First-principles data

AgPt3F18 in R-3 by DFT (r2SCAN) -> mass per unit volume 4.10 g/cm3, energy relative to competing phases 4 meV/atom, energy of cohesion 2.94 eV per atom, density of states at the Fermi level 0.35 per eV per atom
K3In2AlTe6 in I4/mcm, tetragonal by r²SCAN+rVV10 -> E_form -0.9 eV per atom